DFT results

With PBEsol, we obtain for a Ta atom occupying a Ti lattice site (site 1 of 4) in Ti2SiGe (space group P2_1/m) (1 in 16) a DOS within ~0.4 eV of E_F of 0.453 states/eV per atom.
With PBEsol, we obtain for a neutral Ta-site vacancy in chromium tantalate (space group Cmmm) (24-atom cell) a DOS within ~0.4 eV of E_F of 0.319 states/eV per atom, a spin polarisation of the electronic states near the Fermi level of 99.82 %, a total spin magnetic moment of the cell of 6.999 Bohr magnetons and a largest atomic spin magnetic moment of 1.967 Bohr magnetons.
Calculations on a Sb atom occupying a Ge lattice site (5-fold site) in LaRhGe3 (space group I4mm) (16.7% Sb) with PBEsol yield a DOS within ~0.4 eV of E_F of 0.335 states/eV per atom.
With PBE, we obtain for C15 HfZn2 (space group Fd-3m) (remark: doubtful) a DOS within ~0.4 eV of E_F of 0.903 states/eV per atom.
Calculations on a neutral Mg vacancy in MgCuAl2 (space group Cmcm) (32-atom cell) with PBE yield a DOS within ~0.4 eV of E_F of 0.289 states/eV per atom.
With PBE, we obtain for NiPd (space group P-3m1) a DOS within ~0.4 eV of E_F of 1.531 states/eV per atom, a spin polarisation of the electronic states near the Fermi level of -50.27 % and a largest atomic spin magnetic moment of 0.762 Bohr magnetons.
Calculations on a Sb atom occupying a W lattice site in NbWS3Se (space group P3m1) (1 in 4) with rev-vdW-DF2 (remark: doubtful) yield a DOS within ~0.4 eV of E_F of 0.509 states/eV per atom.
Calculations on a neutral Sb-site vacancy (next to 4 Ga) in Ga2AlPSb2 (space group P3m1) (24-atom cell) with PBE yield a DOS within ~0.4 eV of E_F of 0.161 states/eV per atom.
Calculations on Fe3NiAu4 (space group P2/m) with PBEsol yield a DOS within ~0.4 eV of E_F of 0.859 states/eV per atom, a spin polarisation of the electronic states near the Fermi level of -60.80 % and a largest atomic spin magnetic moment of 2.889 Bohr magnetons.
Calculations on a neutral Sr vacancy in Ca3Sr (space group Pm-3m) (32-atom cell) with PBEsol yield a DOS within ~0.4 eV of E_F of 1.280 states/eV per atom.
With PBEsol, we obtain for HfTi (space group C2/m) a DOS within ~0.4 eV of E_F of 1.156 states/eV per atom, a polarization-averaged intraband plasma energy of 3.851 eV, a direction-averaged ρλ of 11.86 10⁻¹⁶ Ω m² and a mixing energy relative to Hf and Ti in the P63/mmc structure of 36.72 meV atom⁻¹.
Calculations on an In atom occupying an Al lattice site (11-fold site) in Pt2Al3 (space group P-3m1) (1 in 18) with PBE yield a DOS within ~0.4 eV of E_F of 0.193 states/eV per atom.
With r2SCAN, we obtain for Cs2TaCl6 (space group Fm-3m) (remark: doubtful: the average over energy may be far from the value at the Fermi level itself, and can even change the other way) a DOS within ~0.4 eV of E_F of 0.555 states/eV per atom.
With PBE, we obtain for a neutral Ta-on-Si antisite (site 1 of 3) in TaSi3C4 (space group P3m1) (32-atom cell) a DOS within ~0.4 eV of E_F of 0.229 states/eV per atom.
With WC, we obtain for a N atom occupying an O lattice site (site 2 of 2) in Sr2Co2O5 (space group P4/mmm) (20% N) (remark: doubtful) a DOS within ~0.4 eV of E_F of 0.609 states/eV per atom and a spin polarisation of the electronic states near the Fermi level of -56.13 %.
With PBEsol, we obtain for Mo3ReS4Te4 (space group Pm) a DOS within ~0.4 eV of E_F of 0.250 states/eV per atom.